Calculations on oxygen-vacancy–hydrogen complex near the interface of an amorphous SiO2 film on amorphous InGaZnO4 (0.8 Å into the amorphous InGaZnO4 from interface 1) with HSE06 (remark: one site in one model; one charge is only metastable; the passivant doesn't stay bonded at the defect; includes a wider rearrangement of the stack; this method missed its lab check) yield a trap energy E_T − E_V for the +3/+1 transition, with respect to the a-InGaZnO4 valence band of 2.70 eV. With HSE06, we obtain for oxygen-vacancy–nitrogen complex near the interface of an amorphous Al2O3 film on amorphous InGaZnO4 (2.4 Å into the amorphous InGaZnO4 from interface 1) (remark: one site in one model; a metastable level; the glass itself may hold the carrier; this method missed its lab check) a trap energy E_T − E_V for the 0/-1 transition, with respect to the a-InGaZnO4 valence band of 1.66 eV.